Calculated properties

wurtzite AlN with B on 16.7% of the cation sites and Lu on 16.7% of the cation sites, stress-free, one quasi-random Al32B8Lu8N48 cell by r2SCAN+rVV10 (remark: this method missed its lab check) -> ε_∞ perpendicular to c 4.87, ε_∞ parallel to c 4.99